Simulation summary

crystal; space group; case; theory; remark; result
amorphous In-Zn oxide (In:Zn = 1:2); -; In atom (bonded to 6 O at 2.14 to 2.30 Å), defect-free, quenched sample 3; r2SCAN with semicore states; "such values missed their lab check, which had only other elements; a learned potential made the glass"; C_Q (e²qQ/h) of ¹¹⁵In 236 MHz
amorphous 10:1:1 indium-gallium-zinc oxide; -; "O atom (bonded to 3 In; 2.61 Å from the defect) at an O vacancy with one H 2.5 Å away (charge -1; as H on metal; the missing O was bonded to 3 In and 1 Ga; the metals nearest to the vacant site are Ga at 1.6 Å, In at 2.1 Å, In at 2.2 Å, In at 2.4 Å and In at 3.6 Å)"; LAK on r2SCAN geometries; "such values missed their lab check; a learned potential made the glass; the structure isn't a minimum in HSE06; metals trap two of the electrons, and in HSE06 such forms are almost never as stable as charge +1"; oxygen-17 quadrupolar coupling C_Q 5.42 MHz
MFM capacitor at V = 0 (film: Pca21 Hf0.5Zr0.5O2 (001), both electrodes: TiN (111) with N termination); -; 8 cation planes thick, ordered alloy, rock-salt TiN strained to fit the film, abrupt single-domain model, polarization counted from cubic fluorite, with 1/2 O added and 1/2 H added for each outermost cation at its top interface, polarized toward the top interface; PBEsol on r2SCAN+rVV10 geometries; "not checked against measurements; an electrode reconstructed; an electrode reconstructed in the reference capacitor"; change in conduction band offset at the top electrode relative to the stoichiometric interface -1.74 eV
β-Si3N4(0001) (NH2: 6.0 nm⁻², NH: 6.0 nm⁻²); -; "band of the rock of CH3 bonded to C (mixed with the C-C stretch of CH3 bonded to C; 2 modes per cell) at the reacting site after the step N-H* + Ru(EtCp)(dmpd) → N-Ru(EtCp)* + Hdmpd (dmpd = 2,4-dimethylpentadienyl), A_cell = 1.5 nm²"; PBEsol; "not checked against measurements; the product may have lower forms; rough, from few k-points"; in-plane IR intensity per cell (x + y) 1.7 km/mol
NiSi (nickel monosilicide); No. 62; F randomly substituted for Si, Si-site fraction 24%, overall site fraction 12.0/100; r2SCAN on PBEsol geometries; "the lattice partly rebuilt itself on relaxing; a cell changed shape, which a film might not allow; not fully relaxed"; g(E_F), electronic density of states per atom at the Fermi level 0.37 states/(eV atom)
dissociation of adsorbed CH3OH into adsorbed CH2OH and H on (CH3)3CN-precovered Mo(110) (2.9 (CH3)3CN per nm²); -; lateral cell area: 1.75 nm²; harmonic transition-state theory on RPBE//rev-vdW-DF2; the reactant is unbound in this method, so this means little; "log10(k_1/s⁻¹), forward step, T = 200 °C 3.3; log10(k_1/s⁻¹), forward step, T = 300 °C 4.9; log10(k_1/s⁻¹), forward step, T = 400 °C 6.0"
fivefold-coordinated site on the α-AlF3 (01-12) surface; -; reaction Al* + 3 F* + 2 H2O(g) → Al vacancy + AlF(OH)2(g) + 2 HF(g) at a top Al atom (originally bonded to 5 F), A = 1.92 nm² per surface cell; rev-vdW-DF2//r2SCAN+rVV10; r2SCAN+rVV10 missed its lab check on which materials etch; overall energy of reaction per atom etched 5.67 eV
(Ga, Li)-codoped rock-salt MgO (2 Ga and 2 Li replacing Mg, 16 formula units); -; lowest-energy configuration located, stress-free, space-group symmetry P4/mmm, a_pc ≤ b_pc ≤ c_pc, clamped single domain at 0 K; PBEsol; "the same calculation in r2SCAN+rVV10 missed its lab check; r2SCAN+rVV10 misses the rise in permittivity seen in real (Be,Mg)O films"; "average total (electronic + ionic) dielectric constant 12.7; static dielectric tensor component ε_aa 14.3; static permittivity in the b direction 11.9; zero-frequency relative permittivity for E ∥ c 11.9"
amorphous Al2O3 film on amorphous InGaZnO4; -; "added O atom (bonded to 1 Ga at 1.88 Å and 2 In at 2.15 to 2.16 Å; 6.4 Å into the amorphous InGaZnO4 from the interface) at interstitial O (charge -2; 6.4 Å into the amorphous InGaZnO4 from the interface) in a stack"; HSE06; "one small model of the interface; includes a wider rearrangement of the stack"; O IAO charge (ground state) -0.83 e
rhombohedral BTO; -; barium-site iridium (Ir_{Ba}); DD-RSH-CAM; -; "nearest-neighbour distance d_NN of Ir (neighbour: O), charge +2 1.91 Å; displacement of Ir from the lattice site in charge state +2 1.15 Å; nearest-neighbour distance d_NN of Ir (neighbour: O), charge +1 1.92 Å; displacement of Ir from the lattice site in charge state +1 1.00 Å; nearest-neighbour distance d_NN of Ir (neighbour: O), charge 0 1.97 Å; displacement of Ir from the lattice site in charge state 0 1.52 Å"
pyridine adsorbed on bare WC(0001), ending in W; -; adsorbed without dissociation, 1.14/nm²; r2SCAN+rVV10; this method missed its lab check; E_ad (negative values indicate attraction to the surface) -3.03 eV
bare Pd(111); -; "C atom (bonded to O and 2 C, and to Pd of the surface; C-O 1.34 Å, C-C 1.43 to 1.49 Å, C-surface Pd 2.23 Å) of intact adsorbed acetylacetone (enol), coverage 0.95 per nm²"; r2SCAN+rVV10; -; perpendicular height above the outermost heavy atom of the adsorbate-free substrate 2.3 Å
unsupported (101) nanosheet comprising 8 cationic layers of orthorhombic Pbcn-Hf0.5Zr0.5O2; -; 4.9 x 5.7 x 5.2 Å reference cell for hkl, interleaved Hf and Zr planes, top and bottom surfaces each with 2 H2O adsorbed per 41 Å² cell; r2SCAN+rVV10; "the same calculation in HSE06 missed its lab check; it may have no barrier to the lower form; sensitive to the arrangement of H; only metastable; the k-mesh can miss a band edge"; "bulk-referenced ionization potential on the side with the higher vacuum level 7.03 eV; bulk-based ionization potential (IP) of the surface with lower E_vac 6.91 eV"
amorphous Ga-Zn mixed oxide with a molar Ga-to-Zn ratio of 1:2; -; "O atom (bonded to 3 Ga; 2.76 Å from the defect) at interstitial H (charge +1; as a hydroxyl; nearest metals Ga at 2.4 Å, Zn at 2.5 Å, Zn at 2.6 Å, Zn at 2.8 Å and Ga at 2.9 Å)"; HSE06 on r2SCAN geometries; "such values missed their lab check; a learned potential made the glass; includes a lasting rearrangement of the glass"; oxygen-17 quadrupolar coupling C_Q 5.81 MHz
InN (P63mc) with O on 1.39% of the N sites (4.5×10²⁰ cm⁻³); -; periodic array of neutral dopants, at the undoped r2SCAN lattice, no spin-orbit coupling; TASK on r2SCAN geometries; the same calculation in HSE06 missed its lab check; calculated Δ(E_C − E_V) on doping for the host-like band edges -0.037 eV
bulk NiF2 crystal; P42/mnm; etch reaction NiF2(s) + PMe3(g) → NiF2(PMe3)(g); rev-vdW-DF2//r2SCAN+rVV10; "only r2SCAN+rVV10 has a lab check's verdict; a structure isn't fully relaxed; another spin state is close in energy"; overall energy of reaction per atom etched 0.64 eV